| Compound | Symmetry | Case | Method | Remark | Result |
|---|---|---|---|---|---|
| ZrSn2O6 | P-31m | - | PBEsol | - | orientationally averaged refractive index in the long-wavelength limit 2.180; birefringence (n_e − n_o) -0.050 |
| ZnAl6SnN8 | #111 | - | PBEsol | - | orientationally averaged refractive index in the long-wavelength limit 2.329; birefringence (n_e − n_o) 0.036 |
| BaSbAsO6 | #149 | - | PBEsol | - | orientationally averaged refractive index in the long-wavelength limit 1.893; birefringence (n_e − n_o) -0.151 |
| La4Se3O4 | Amm2 | -1.6% biaxial strain in the (010) plane | PBEsol | doubtful | orientationally averaged refractive index in the long-wavelength limit 3.411 |
| NaInS2 | R3m | - | PBEsol | - | orientationally averaged refractive index in the long-wavelength limit 2.444 |
| BaMg2S3 | #164 | - | PBEsol | - | orientationally averaged refractive index in the long-wavelength limit 2.422 |
| TiCoBi | F-43m | - | PBEsol | - | orientationally averaged refractive index in the long-wavelength limit 4.708; birefringence (n_e − n_o) 0.000 |
| AlB4N5 | I-4 | - | PBEsol | - | orientationally averaged refractive index in the long-wavelength limit 2.176; birefringence (n_e − n_o) 0.003 |
| Li2ScAlO4 | I-42m | - | PBEsol | - | orientationally averaged refractive index in the long-wavelength limit 1.824; birefringence (n_e − n_o) -0.102 |
| ScSb2O4Cl | P4/mmm | - | PBEsol | - | orientationally averaged refractive index in the long-wavelength limit 2.583 |
| Ba2GaNbO6 | #225 | - | PBEsol | - | orientationally averaged refractive index in the long-wavelength limit 2.261; birefringence (n_e − n_o) 0.000 |
| LaAuS2 | #58 | - | PBEsol | - | orientationally averaged refractive index in the long-wavelength limit 2.852 |